Calculations on a complex of one indium vacancy and 2 additional hydrogen atoms near the boundary between an amorphous Al$_{2}$O$_{3}$ film and bixbyite-phase In$_{2}$O$_{3}$(001) (3.7 Å inside the bixbyite In$_{2}$O$_{3}$ layer, measured from interface 1) with r2SCAN (remark: one site in one model; the same calculation in HSE06 missed its lab check) yield a thermodynamic charge transition level ε(+2/-1) above the valence-band maximum of bixbyite In$_{2}$O$_{3}$ of 0.18 eV.